DFT results

Cu2ZnGeTe4 [I-42m], Mg_Zn defect, 1/4 substitution by r²SCAN => lattice constant a 6.065 Å, lattice constant c 11.96 Å, mean distance from the doped site to its 4 nearest neighbours 2.777 Å, change in volume per atom 1.076 %
ZrGa2Al3, film, in (001) orientation,, approximately 12 Å thick, indexed in the unit cell of the ordered structure by GGA-PBEsol => lattice constant a 5.569 Å, lattice constant b 9.291 Å, mean distance to the nearest neighbour 2.642 Å, height between the outermost atoms 10.20 Å
tetragonal BiOCl [P4/nmm] by r²SCAN+D3(BJ) => lattice constant a 3.891 Å, lattice constant c 7.368 Å [experiment: a = 3.891, c = 7.369 Å (PbFCl type, 299 K)]
Fr2BiF6 [P-3m1] by r²SCAN => lattice constant a 6.626 Å, lattice constant c 5.100 Å, density 6.584 g/cm³, mean distance to the nearest neighbour 2.367 Å, shortest distance between two atoms 2.141 Å